DFT results

At the ωB97M-V/SMD//B3LYP-D4 with no outer waters level, aqueous C5H5N (singlet; ligand, in any protonation state: pyridine) shows a q_IAO(most negative donor atom) of -0.41 e.

According to ωB97M-V/SMD//B3LYP-D4 with no outer waters, C6H14NO3⁻ in aqueous solution (singlet, protonated at alcohol O ×2; ligand, in any protonation state: triethanolamine) has a q_IAO(most negative donor atom) of -0.83 e and a max q_IAO(H) of 0.353 e.

At the ωB97M-V/SMD//B3LYP-D4 with no outer waters level, aqueous C2H5NO2 (singlet, protonated at O on N and amide N; ligand, in any protonation state: acetohydroxamate) shows a q_IAO(most negative donor atom) of -0.68 e and a max q_IAO(H) of 0.414 e.

According to ωB97M-V/SMD//B3LYP-D4 with no outer waters, the C4H7NO4 molecule in water (singlet, protonated at amine N and carboxyl O; ligand, in any protonation state: iminodiacetate) has a q_IAO(most negative donor atom) of -0.74 e and a max q_IAO(H) of 0.438 e.

According to ωB97M-V/SMD//B3LYP-D4 with no outer waters, C5H7NO4(2−) (solvent: water) (singlet; ligand, in any protonation state: L-glutamate) has a q_IAO(most negative donor atom) of -0.79 e and a max q_IAO(H) of 0.292 e.